Calculated properties

1. Tl2CdZnF6 in P4/mmm, at 8 GPa: DFT-LDA cell volume per atom 13.6 Å3/atom
2. RbNa2CuS2 in I4/mmm: r2SCAN meta-GGA cell volume per atom 27.0 Å3/atom